With r²SCAN+rVV10, we obtain for perovskite SrTiO3 with 1 La for Sr and 1 Na for Sr in 8 formula units (lowest arrangement found, stress-free, space group C2) (remark: not checked against measurements) a Na effective coordination number of 10.8, a maximum displacement of sodium atoms from their ideal sites of 0.06 Å, a mean bond distance around La of 2.659 Å, a shortest La–ligand distance of 2.570 Å, a La effective coordination number of 11.0 and a maximum displacement of lanthanum atoms from their ideal sites of 0.03 Å.